Computed values

CC(O)CCHO* + O* → CC(O)CCO* + OH* on Ir(100) was studied in harmonic transition-state theory on rev-vdW-DF2 (remark: this method missed its lab check on barriers; a much lower path may exist), where its log10 of the site-normalized forward rate constant in s⁻¹ at unit coverages, 200 °C equals -0.2, its log10 of the site-normalized forward rate constant in s⁻¹ at unit coverages, 300 °C equals 2.2, its log10 of the site-normalized forward rate constant in s⁻¹ at unit coverages, 400 °C equals 4.0 and its 300 °C reverse rate constant per site at unit coverages, log10(k/s⁻¹) equals 2.1.